Computed values

When TaRhCu2Ni2 [Imm2] is calculated with DFT-r2SCAN, the energy of formation is -0.20 eV per atom.

We ran DFT-PBEsol on RuPt2AgCu4 [R-3m] and found that its energy of formation is 0.10 eV per atom.

When CsNaTlBi [R3m] is calculated with DFT-PBEsol, the energy of formation is -0.28 eV per atom.

When Ce2HfN2S2 [I4/mmm] is calculated with DFT-HSE06 (remark: doubtful: it includes the strain energy of another functional's geometry), the energy of formation is -2.21 eV per atom.

When HfSi4C4Sn [Cm] is calculated with optB88-vdW (remark: doubtful: it includes the strain energy of another functional's geometry), the energy of formation is 0.20 eV per atom.

We ran PET-MAD-S 1.6 (machine-learned potential) on NaBi2S3F [P21/m] and found that its energy of formation is -1.09 eV per atom.

We ran vdW-DF3-opt2 on HfTiPtS6 [P3m1] and found that its energy of formation is -1.24 eV per atom.

When CrMo2Si2C5 [P3m1] is calculated with DFT (LDA), the energy of formation is 0.32 eV per atom.

We ran RPA@r2SCAN on ScV2B6 [P6/mmm] (P6/mmm ordering, 42% unlike pairs) and found that its energy of formation is -0.80 eV per atom.

When CaAg2Se2 [P-3m1] is calculated with vdW-DF3-opt1 (remark: doubtful: it includes the strain energy of another functional's geometry), the energy of formation is -0.85 eV per atom.

We ran DFT-PBEsol on CsTaF6 [R-3] and found that its energy of formation is -3.27 eV per atom.

When Ca2LaRuO6 [P-1] is calculated with vdW-DF-cx (remark: doubtful: it includes the strain energy of another functional's geometry), the energy of formation is -2.66 eV per atom.

We ran SevenNet-l3i5 (machine-learned potential) on NiGa4 [P3121] and found that its energy of formation is -0.20 eV per atom.

We ran DFT-HSE06 on TiCr2Pd9 [P4/mmm] and found that its energy of formation is -0.44 eV per atom.

When Ta4CoNi [Cccm] is calculated with DFT-HSE06 (remark: doubtful: it includes the strain energy of another functional's geometry), the energy of formation is -0.14 eV per atom.

We ran DFT-r2SCAN on AgZnAlSe3 [Cc] and found that its energy of formation is -0.76 eV per atom.

We ran vdW-DF2 on NaBaCoH6 [F-43m] and found that its energy of formation is -0.42 eV per atom.

We ran RPA@r2SCAN on Ta5Mo [P-3m1] and found that its energy of formation is -0.04 eV per atom.

When IrCo3Si8 [Cmmm] is calculated with DFT-r2SCAN, the energy of formation is -0.43 eV per atom.

We ran vdW-DF-cx on SrCa2TeN4 [Pmn21] and found that its energy of formation is -0.58 eV per atom.

When RhCo3Ag3Pt [P-4m2] is calculated with BEEF-vdW (remark: doubtful: it includes the strain energy of another functional's geometry), the energy of formation is 0.33 eV per atom.

We ran DFT-r2SCAN on PbSi4C4Sn [Cm] and found that its energy of formation is 0.45 eV per atom.

We ran DFT-HSE06 on Gd3Te2F4 [I4/mmm] (remark: doubtful: it includes the strain energy of another functional's geometry) and found that its energy of formation is -2.95 eV per atom.

We ran DFT-r2SCAN on PbSiCSn [Pmm2] and found that its energy of formation is 0.66 eV per atom.